formula; symmetry; case; theory; harmonic wavenumber (64-site cell, one k-point) [cm-1]
diamond cubic Si; Fd-3m, no. 227; Ge–C complex (Ge(Si)–Cᵢ), charge +1, Cs symmetry, local vibrational mode: the 2nd highest of 2; RPBE at r2SCAN's lattice; 845